First-principles data

1. Be2Zn3Se4Te (R3m), -3% biaxial strain in the (11-20) plane: PBEsol+U E_strain 16.29 meV/atom, mean in-plane stress (negative in compression) -4.209 GPa
2. Sc₂VPd₃ (P2/m): r2SCAN a 4.450 Å, unit-cell edge length b 3.374 Å, lattice constant c 7.112 Å, density ρ 7.542 g/cm3, mean distance to the closest neighbouring atom 2.762 Å, average distance between V and its 8 nearest neighbours 2.812 Å
3. KNbS₂ (P6̄m2): PBEsol lowest zone-centre optic mode frequency (negative when imaginary) 117.0 1/cm, mean electronic dielectric constant ε∞ 10.48, average κL at 300 K 15.11 W/(m K), 300 K lattice thermal conductivity (LTC) transverse to the c axis 18.96 W/(m K), lattice thermal conductivity parallel to c (300 K) 7.413 W/(m K), Tr(κL)/3 at 300 K with zero isotopic mass variance 15.47 W/(m K)
4. Mg2SiO4 (P-3m1), +3% biaxial strain in the (0001) plane: r2SCAN ε(0) 10; vs measured: unstrained Mg2SiO4 (forsterite, Pnma): static permittivity 6 (at 1 MHz, substrate ceramic)